Sn replacing Ga near the interface of an amorphous HfO2 layer on amorphous InGa3Zn2O8, 2.6 Å into the amorphous InGa3Zn2O8 from interface 1; HSE06 (remark: one site in one model; shallow levels aren't counted); only stable charge state within the gap of amorphous InGa3Zn2O8 1 e